Calculated properties

1. t-phase ZrO$_2$ (P42/nmc) with 6.25% Sm (cation-site basis) and 1.56% compensating O vacancies (O-site basis), stress-free, Zr$_{30}$Sm$_2$O$_{63}$ SQS supercell, one configuration: r²SCAN+rVV10 (remark: this method missed its lab check) energy relative to the polar orthorhombic Pca2_1 phase -2.0 meV per formula unit
2. non-polar Pbcn phase of HfO$_2$ with 6.25% of the cations replaced by Bi and 1.56% of the O sites vacant for charge compensation, stress-free, Hf$_{30}$Bi$_2$O$_{63}$ SQS supercell, one configuration: HSE06 on r²SCAN+rVV10 geometries (remark: not checked against measurements) energy relative to the polar orthorhombic Pca2_1 phase 6.3 meV per formula unit
3. dual cation-doped m-ZrO$_2$ (P21/c) with La on 12.5% and Ge on 6.25% of cation sites and charge-compensating vacancies on 3.12% of O sites, stress-free, Zr$_{26}$La$_4$Ge$_2$O$_{62}$ SQS supercell, one configuration: DFT-PBEsol (remark: not checked against measurements; the polar phase is strongly distorted; a more distorted form of the stress-free polar phase is lower) energy relative to the polar orthorhombic Pca2_1 phase -9.5 meV per formula unit
4. monoclinic (P21/c) ZrO2 with N on 6.25% of the anion sites and compensating vacancies on 3.12% of the O sites, stress-free, Zr32O58N4 cell: DFT (LDA) (remark: not checked against measurements; the polar phase is strongly distorted; a more distorted form of the stress-free polar phase is lower) energy relative to the polar orthorhombic Pca2_1 phase -53.2 meV per formula unit
5. monoclinic Hf$_{0.5}$Zr$_{0.5}$O$_2$ (P21/c) alloyed with Ge at 18.8% of the metal sites, stress-free, Hf$_{13}$Zr$_{13}$Ge$_6$O$_{64}$ SQS supercell, one configuration: r²SCAN+rVV10 (remark: not checked against measurements; the polar phase is strongly distorted; the monoclinic phase is strongly distorted) energy relative to the polar orthorhombic Pca2_1 phase -33.7 meV per formula unit
6. non-polar orthorhombic (Pbcn) HfO2 with Ce on 6.25% of the cation sites, with the dopants filling adjacent cation planes in turn, normal to the polar phase's b axis, stress-free, Hf30Ce2O64 cell: HSE06 on r²SCAN+rVV10 geometries (remark: not checked against measurements) energy relative to the polar orthorhombic Pca2_1 phase -1.1 meV per formula unit
7. aluminum–scandium co-doped tetragonal ZrO$_2$ (P42/nmc), on 3.12% and 3.12% of cation sites respectively, with 1.56% of O sites vacant as compensation, stress-free, Zr$_{30}$AlScO$_{63}$ SQS supercell, one configuration: DFT-r2SCAN (remark: the same calculation in r2SCAN+rVV10 missed its lab check) energy relative to the polar orthorhombic Pca2_1 phase 5.8 meV per formula unit
8. P42/nmc tetragonal Hf$_{0.5}$Zr$_{0.5}$O$_2$ containing 3.12% carbon on the metal sites, stress-free, Zr$_{16}$Hf$_{15}$CO$_{64}$ SQS supercell, one configuration: DFT (LDA) (remark: the same calculation in r2SCAN+rVV10 missed its lab check; the tetragonal cell is distorted, and is tetragonal only on average) energy relative to the polar orthorhombic Pca2_1 phase 30.9 meV per formula unit
9. Ba-substituted m-phase Hf$_{0.5}$Zr$_{0.5}$O$_2$ (P21/c) with a Ba cation fraction of 3.12% and a compensating O-vacancy fraction of 1.56%, stress-free, Zr$_{16}$Hf$_{15}$BaO$_{63}$ SQS supercell, one configuration: HSE06 on r²SCAN+rVV10 geometries (remark: not checked against measurements) energy relative to the polar orthorhombic Pca2_1 phase -47.9 meV per formula unit
10. dual cation-doped m-Hf$_{0.5}$Zr$_{0.5}$O$_2$ (P21/c) with La on 12.5% and Ti on 6.25% of cation sites and charge-compensating vacancies on 3.12% of O sites, stress-free, Hf$_{13}$Zr$_{13}$La$_4$Ti$_2$O$_{62}$ SQS supercell, one configuration: DFT (LDA) (remark: not checked against measurements) energy relative to the polar orthorhombic Pca2_1 phase -2.5 meV per formula unit
11. antipolar orthorhombic ZrO$_2$ (space group Pbca) in which lanthanum and titanium substitute for 6.25% and 3.12% of the cations, respectively, and 1.56% of the oxygen sites are left empty to compensate, stress-free, Zr$_{29}$La$_2$TiO$_{63}$ SQS supercell, one configuration: HSE06 on r²SCAN+rVV10 geometries (remark: not checked against measurements) energy relative to the polar orthorhombic Pca2_1 phase -2.5 meV per formula unit
12. Ge-substituted Pbca Hf$_{0.5}$Zr$_{0.5}$O$_2$ (antipolar orthorhombic), Ge/(all cations) = 6.25%, stress-free, Hf$_{15}$Zr$_{15}$Ge$_2$O$_{64}$ SQS supercell, one configuration: HSE06 on r²SCAN+rVV10 geometries (remark: not checked against measurements) energy relative to the polar orthorhombic Pca2_1 phase 21.1 meV per formula unit
13. antipolar Pbca-ZrO$_2$ with 12.5% of the host cations replaced by ytterbium and 3.12% of the oxygen sites left vacant to compensate, stress-free, Zr$_{28}$Yb$_4$O$_{62}$ SQS supercell, one configuration: DFT-PBEsol (remark: not checked against measurements) energy relative to the polar orthorhombic Pca2_1 phase -9.9 meV per formula unit
14. Zr-substituted Pbca HfO$_2$ (antipolar orthorhombic), Zr/(all cations) = 50%, stress-free, Hf$_{16}$Zr$_{16}$O$_{64}$ SQS supercell, one configuration: DFT-PBEsol (remark: not checked against measurements) energy relative to the polar orthorhombic Pca2_1 phase -13.9 meV per formula unit
15. antipolar orthorhombic (Pbca) Hf0.5Zr0.5O2 with Ga on 6.25% of the cation sites and compensating vacancies on 1.56% of the O sites, stress-free, one quasi-random Hf15Zr15Ga2O63 cell: r²SCAN+rVV10 (remark: not checked against measurements) energy relative to the polar orthorhombic Pca2_1 phase -3.3 meV per formula unit
16. ZrO$_2$ in the antipolar Pbca phase with Mo substituting on 6.25% of cation sites and cation vacancies on 3.12% of cation sites compensating the charge, stress-free, Zr$_{29}$Mo$_2$O$_{64}$ SQS supercell, one configuration: r²SCAN+rVV10 (remark: not checked against measurements) energy relative to the polar orthorhombic Pca2_1 phase -5.6 meV per formula unit